- reaction Ti(N(CH3)2)2Cl2* → Ti(CH3NCH2)(N(CH3)2)Cl2* + H* on Si/Ti-terminated C54-TiSi2(131) (axes a < b < c): harmonic transition-state theory on optB88-vdW//rev-vdW-DF2 (remark: the same calculation in rev-vdW-DF2 missed its lab check on barriers; the barrier may be too low, as DFT didn't follow the whole path; it probably has a faster way to split) log10 of the forward rate constant in s⁻¹ (200 °C) 4.6, log10 of the forward rate constant in s⁻¹ (300 °C) 6.2, log10 of the forward rate constant in s⁻¹ (400 °C) 7.4, log10 of the backward rate constant in s⁻¹ (300 °C, per site at unit coverages) 4.4, log10 of the reaction probability per collision from the gas (300 °C) 0.0
- clean Mo(110), band of the symmetric Mo-C stretch of CH3 bonded to three Mo (one mode per cell) at the reacting site after the step AlMe2(OiPr) → AlMe(OiPr)* + Me*, cell area 1.1 nm²: rev-vdW-DF2 (remark: the product may have lower forms) mean length of the stretching bonds 2.348 Å
- PtAl2 [Fm-3m], fluorite-type structure, in compression along [110], other stresses relaxed: r2SCAN (remark: past the first instability in r2SCAN) stiffness of the softest long-wavelength acoustic wave (at 6% compressive strain) 8.4 GPa
- rearranged amorphous Al₂O₃ with F, one impact of a neutral 15 eV Ar atom, incidence 0° from the normal, target 0.1 Å from the outermost atom, F, straight path 0.07 Å from F elevated 1.3 Å above the top and 0.98 Å from Al at the top, T_slab = 0 K: r²SCAN molecular dynamics (remark: not checked against measurements; the total energy wasn't well conserved; one trajectory, not a mean; a learned potential made the glass) kinetic energy of the reflected Ar 0.31 eV, share of its energy that the reflected Ar keeps 2.0 %
- α-cristobalite SiO2(101) with 4.9 single silanols per nm², band of the bend of OH bonded to Si (mixed with the Si-O stretch of OH bonded to Si; 2 modes per cell) at the reacting site after the step O-MoCl4* + H2O → O-MoCl3(OH)* + HCl (earlier: MoCl5 binds at O-H and loses Cl as HCl), 1.6 nm² cell: rev-vdW-DF2 (remark: such values missed their lab check in r2SCAN+rVV10; the product may have lower forms) harmonic wavenumber (intensity-weighted mean) 982 cm-1
- amorphous SrTiO₃ with one added Rh atom, charge state +1, averaged over cells: r2SCAN (remark: a learned potential made the glass) Bader charge of Rh (at the start of migration) 0.50 e, net spin moment (at the start of migration) 0.0 μB, distance from Rh to its nearest atom (at the start of migration) 2.03 Å, strain energy of the glass (at the start of migration) 1.39 eV
- hydroxylated rutile SnO₂(110) with 4.7 terminal OH and 4.7 μ-OH per nm², reaction O-H* + InMe3 → O-InMe2* + CH4 (first ligand exchange), 1.29 nm² surface cell: transition-state theory on rev-vdW-DF2//r²SCAN+rVV10 (remark: r2SCAN+rVV10 missed its lab check on barriers; other bonds change too; sensitive to the slab's thickness) log10 of the rate constant of crossing the barrier in s⁻¹ (from the adsorbed state, 300 °C) 9.5, log10 of the rate constant of crossing the barrier in s⁻¹ (from the adsorbed state, 400 °C) 9.8
- In₂O₃ with an amorphous structure, In atom (bonded to 6 O; 3.13 Å from the defect) at interstitial H (charge -1; as H on metal; nearest metals In at 1.7 Å, In at 3.1 Å, In at 3.1 Å, In at 3.2 Å and In at 3.5 Å): LAK on r²SCAN geometries (remark: such values missed their lab check, which had only other elements; a learned potential made the glass; usually not the lowest form at this charge; includes a lasting rearrangement of the glass) quadrupole coupling C_Q of ¹¹⁵In 206 MHz
- first saddle point for aqueous HF/HCl cleavage of the Si-N bond of SiH(OH)₂-NHSiH₃, a cluster model of SiN_x, with HF as the etchant, 3 further explicit waters, etchant at 1 mol/L, its parts already together, associative path; at this point: Si-F forms and H transfer: B3LYP-D4/C-PCM Si-N distance (bond to the leaving group) 1.903 Å, magnitude of the imaginary frequency 180 cm-1, Si-F distance (forming bond) 2.349 Å, angle between the forming bond and the bond to the leaving group 171 degrees
- amorphous Ga-Zn oxide (Ga:Zn = 2:1), O atom (bonded to 2 Ga and 1 Zn; 2.74 Å from the defect) at an O vacancy (charge 0; the missing O was bonded to 2 Ga and 1 Zn; nearest metals Ga at 1.5 Å, Ga at 1.6 Å, Zn at 1.6 Å, Zn at 3.7 Å and Ga at 3.8 Å): LAK on r²SCAN geometries (remark: such values missed their lab check; a learned potential made the glass) quadrupole coupling C_Q of ¹⁷O 3.73 MHz
- clean Ru(10-10), ordered monolayer of the carboxylic acid C13H26O2 (R-COOH → RCOO* + ½ H2, R = dodecyl): BEEF-vdW on rev-vdW-DF2 geometries (remark: not checked against measurements; a small difference, which magnifies errors) reaction energy per added molecule (on going from 3.49 to 4.36 per nm², negative if favourable) -2.6 eV
- germanium monotelluride (GeTe) [R3m], polar rhombohedral structure, in uniaxial strain normal to (0001), lateral lattice held: r2SCAN true tensile stress (at 15% tensile strain) 1.70 GPa, true tensile stress (at 18% tensile strain) 1.71 GPa, true tensile stress (at 21% tensile strain) 1.69 GPa, true tensile stress (at 24% tensile strain) 1.63 GPa